At the r2SCAN+rVV10 level, the etch step (*Si)(*SiH)2SiH + Br2(g) → (*Si)(*SiH)2SiBr + HBr(g) (Br2 replacing H) on Si(110) surface with each topmost Si atom bonded to one H atom (1.25 nm² slab model) shows an equilibrium length of the product's new Si-Br bond of 2.26 angstrom.

At the r2SCAN level, an In atom (bonded to 5 O and 1 H; to 5 O without the defect; 2.04 Å from the defect) at interstitial H (charge -1; as H on metal; nearest metals Ga at 1.6 Å, In at 2.0 Å, Ga at 2.7 Å, In at 2.7 Å and Ga at 3.3 Å) in amorphous In-Ga oxide (In:Ga = 1:1) (remark: such values missed their lab check, which had only other elements; a learned potential made the glass; usually not the lowest form at this charge) shows a C_Q(¹¹⁵In) of 184 MHz and an electric-field-gradient (EFG) asymmetry η of 0.67.